First-principles data

HfZrO4 in Pc, W on Hf's site next to a vacancy of O, polar orthorhombic phase, Hf and Zr in alternate (001) planes, charge +1, spin 1/2, on the O site with 2 Hf and 2 Zr at a mean 2.19 Å, about C1 symmetry | DD-PBE0 on HSE06 geometries | net spin on all the Hf atoms 0.01 electrons | net spin on all the O atoms 0.19 electrons | net spin on all the W atoms 0.82 electrons | net spin on all the Zr atoms -0.01 electrons
m-hafnium oxide, Rh interstitial (Rh<sub>i</sub>), charge +2, spin 1/2, about Ci symmetry | HSE06 | net spin on all the Hf atoms 0.00 electrons | net spin on all the O atoms 0.18 electrons | net spin on all the Rh atoms 0.81 electrons
hafnium silicate in No. 141, La-for-Hf substitution (LaHf), charge +1, spin 1, about C1 symmetry | PBEsol on HSE06 geometries (remark: the defect's images may have set the spin's place) | net spin on all the Hf atoms -0.03 electrons | net spin on all the La atoms 0.01 electrons | net spin on all the O atoms 2.03 electrons | net spin on all the Si atoms -0.01 electrons